DFT results

PBEsol on r2SCAN+rVV10 geometries gives Lu/F co-substituted rutile TiO2 (1 Ti-site Lu and 1 O-site F per 8 f.u.) (lowest arrangement found, stress-free, space group Imm2, the ideal rutile cell's axes a ≤ b) (remark: not checked against measurements) a mean Born effective charge of F along a of -1.57 e, a mean Born effective charge of F along b of -1.57 e, a mean Born effective charge of F along c of -1.79 e, a mean Born effective charge of O along a of -2.90 e, a mean Born effective charge of O along b of -2.90 e and a mean Born effective charge of O along c of -3.45 e.